Calculated properties

When solid Sr(thd)2(thf)4 (molecular crystal, space group C2/c, Z = 2 in the primitive cell) is calculated with rev-vdW-DF2, the Sr-O bond length (avg.) is 2.595 Å, the nearest C–H distance between neighboring molecules is 2.79 Å, the shortest intermolecular H···H distance is 2.25 Å and the shortest intermolecular C···C distance is 3.57 Å.